| compound | space group | system | theory | remark | result |
|---|---|---|---|---|---|
| BiCu2In | Pmmn, orthorhombic | - | GGA-PBEsol | - | density of states within about 0.2 eV of the Fermi level 0.326 states/eV per atom; shear modulus (Hill average) 30.79 GPa; Young's modulus (Hill average) 82.29 GPa; Poisson's ratio (Hill average) 0.336; longitudinal speed of sound in a polycrystal 3.599 km/s; transverse speed of sound in a polycrystal 1.788 km/s |
| TaAuCuZn | F-43m | on the lattice of HfAuCuZn | HSE | - | density of states within about 0.2 eV of the Fermi level 0.390 states/eV per atom; mean Fermi velocity 5.424 10⁵ m/s |
| Al2Rh3Y | P6/mmm, hexagonal | - | GGA-PBEsol | - | formation energy -0.86 eV per atom |
| TiAl3-type Pd3V | - | (001) plane strained biaxially by +1% | GGA-PBEsol | without LO-TO splitting | highest zone-center phonon frequency 219 cm⁻¹ |
| MgVPd2 | P4/mmm | - | r²SCAN | - | resistivity times mean free path, ρλ (along c) 12.32 10⁻¹⁶ Ω m² |
| CN3Ti3V | R3m, rhombohedral | - | optPBE-vdW | doubtful: it includes the strain energy of another functional's geometry | formation energy -1.49 eV per atom |
| AlAu2BaGa | I-4m2, tetragonal | - | r²SCAN+D3(BJ)-ATM+SOC | - | density of states within about 0.2 eV of the Fermi level 0.542 states/eV per atom |
| NbOCl2Br | C2/m | - | PET-OMAD-S+D3(BJ) (machine-learned potential) | without LO-TO splitting | highest zone-center phonon frequency 406 cm⁻¹ |
| YInGe2O7 | C2 | +2% biaxial strain in the (001) plane | PET-OMAD-S (machine-learned potential) | - | volume 13.6 Å³ per atom |
| BaCu2TiTe3Se | P1 | - | GGA-PBEsol | - | calculated smallest direct gap 0.698 eV |
| OsHBr6 | C2/m | at 8 GPa | rVV10 | - | volume 21.2 Å³ per atom |
| FeNaO6Pb2 | R3, rhombohedral | - | HSE | - | calculated band gap 1.00 eV |
| AsGa4In2N4Sb | C2, monoclinic | - | r²SCAN | doubtful: the cell and its end members may not have kept one structure | energy of mixing from InGa2N2As and InGa2N2Sb in the Imm2 structure 17.00 meV/atom |
| Ag8BC3 | Pm-3m | - | mBEEF | - | formation energy 1.34 eV per atom |
| Au2In | I4/mcm, tetragonal | - | MS-PBEl | doubtful: it includes the strain energy of another functional's geometry | formation energy -0.16 eV per atom |
| Ni3Pd | I4/mmm | - | GGA-PBEsol | - | lowest optical phonon at the zone centre (negative if imaginary) 158.6 cm⁻¹ |
| HgTe5Zn4 | I-4m2, tetragonal | at p = 8 GPa | r²SCAN | - | volume 26.3 Å³ per atom |
| Mg2O6SbY | R3, rhombohedral | - | SevenNet-0 (machine-learned potential) | - | formation energy -2.54 eV per atom |
| NbCu4 | I4/m | - | r²SCAN | - | lowest optical phonon at the zone centre (negative if imaginary) 130.5 cm⁻¹ |
| Bi2Si2O7 | C2/m | at 6 GPa | HSE | - | calculated band gap 3.74 eV |
| Al2GeSe | I-42d, tetragonal | (001) plane strained biaxially by +3% | LDA | - | volume 23.8 Å³ per atom |
| wurtz-stannite Cu2MgS4Si | - | (010) plane strained biaxially by -2.4% | SCAN+rVV10 | - | energy relative to the unstrained cell 9.949 meV/atom; mean in-plane stress, positive in tension -3.500 GPa |
| IMgSbSe2 | C2/m, monoclinic | +0.8% strain applied along the [100] axis | r²SCAN | - | lowest optical phonon at the zone centre (negative if imaginary) 38.30 cm⁻¹; mean electronic relative permittivity 7.687; long-wavelength refractive index (mean over directions) 2.772 |
| TaMo5 | Cmmm | - | vdW-DF3-opt2 | - | calculated band gap 0.00 eV |